DFT results

- clean (0001) surface of ruthenium, surface Ru atom (bonded to 12 Ru; 2.0 Å below the surface's top heavy atom; one of 16 alike): r²SCAN on r²SCAN+rVV10 geometries ground-state Bader charge of Ru 0.06 e, q_Bader(Ru) with the core hole (hole charge included) -0.26 e